Calculated properties

formula  space group  case  method  remark  result
MgMnCoPt  F-43m, No. 216  -  rMS-RPBEl  -  mean density of states in a window of roughly ±0.2 eV centred on EF 0.840 states/eV per atom; Fermi-surface average of vF 2.586 10⁵ m/s; spin polarisation near the Fermi level -42.75 %; maximum spin magnetic moment on a single atom 3.617 Bohr magnetons
Ge2HgS2Te  P-3m1, No. 164  pressure: 3 GPa  LDA (VWN)  -  mean density of states in a window of roughly ±0.2 eV centred on EF 0.208 states/eV per atom
Hf3S2Te4  P3m1, No. 156  -  HSE06 hybrid DFT  -  mean density of states in a window of roughly ±0.2 eV centred on EF 0.090 states/eV per atom
Ir3P2  P-4m2, No. 115  -  r2SCAN meta-GGA  -  mean density of states in a window of roughly ±0.2 eV centred on EF 0.597 states/eV per atom
Y3MnAl3Sn2  P-62m, No. 189  -  MS2  -  mean density of states in a window of roughly ±0.2 eV centred on EF 0.560 states/eV per atom; spin polarisation near the Fermi level -28.86 %; maximum spin magnetic moment on a single atom 2.730 Bohr magnetons
CrAl3  I4/mmm  -  SOGGA11  not the ground state  mean density of states in a window of roughly ±0.2 eV centred on EF 0.596 states/eV per atom; spin polarisation near the Fermi level 27.58 %; maximum spin magnetic moment on a single atom 1.810 Bohr magnetons
Cu2Au2In3Sn  Pmm2, No. 25  -  GGA-PBEsol  -  mean density of states in a window of roughly ±0.2 eV centred on EF 0.312 states/eV per atom
Ag7Pb3  C2/m, No. 12  pressure: 10 GPa  GGA-PBEsol  -  mean density of states in a window of roughly ±0.2 eV centred on EF 0.285 states/eV per atom
CdSnTe2  P4/mmm, No. 123  constrained to the PbSnTe2 lattice  GGA-PBEsol  -  mean density of states in a window of roughly ±0.2 eV centred on EF 0.257 states/eV per atom; Fermi-surface average of vF 5.900 10⁵ m/s; VRH shear modulus G 18.20 GPa; Young's modulus (Voigt–Reuss–Hill average) 45.24 GPa; elastic stiffness constant C11 52.49 GPa; elastic stiffness constant C12 21.78 GPa
Ag7Ga3  C2/m, No. 12  -  GGA-PBEsol  -  mean density of states in a window of roughly ±0.2 eV centred on EF 0.270 states/eV per atom
LaNiAs2  P4/nmm, No. 129  -  rev-vdW-DF2  -  mean density of states in a window of roughly ±0.2 eV centred on EF 0.739 states/eV per atom
Cd3PtAu2  P4/mmm, No. 123  -  HSE03  -  mean density of states in a window of roughly ±0.2 eV centred on EF 0.260 states/eV per atom